Simulation summary

* TlInTe2 (thallium indium ditelluride) [I-4m2, no. 119]: DFT-HSE06 calculated band gap 0.88 eV; vs lab value: TlInTe2 (I4/mcm): band gap = 0.86 eV (indirect)